First-principles data

In1 Ti3 (Fm-3m); PBEsol; net magnetization: 0.40 μ_B/atom
Al2BP2As (P3m1), neutral As vacancy, 54-atom cell, from the pure elements; PBEsol; defect formation enthalpy ΔH_f: 3.75 eV
Hg1 S3 Se3 Zn5 (Pm), neutral mercury-on-sulfur antisite defect (next to 4 Zn), 24 atoms/cell; r2SCAN; avg. 1NN radial relaxation around the defect (+ outward, − inward): 0.206 Å; largest atomic shift in the host crystal: 0.307 Å
Bi1 Sc1 Zr1 (I4/mmm), neutral scandium-site vacancy, 30-atom cell, μ_i = μ_i(pure element); r2SCAN; defect formation enthalpy ΔH_f: 1.60 eV
RhSn2 (I4/mcm), Ag substituting for Rh, 1 in 8; PBEsol; N(E) within ~0.4 eV of E_F: 0.388 states/eV per atom
Pt1 Rh1 (P4/nmm), neutral platinum-site vacancy, Rh-rich limit, 32-atom supercell; PET-OMat-S (machine-learned potential); defect formation enthalpy ΔH_f: 1.21 eV
Ca6 Se1 Te5 (C2/m); MACE-MPA-0 (machine-learned potential); enthalpy of formation: -1.73 eV per atom
Cu1 Ti3 Zn2 (P4/mmm); HSE06; N(E) within ~0.4 eV of E_F: 0.770 states/eV per atom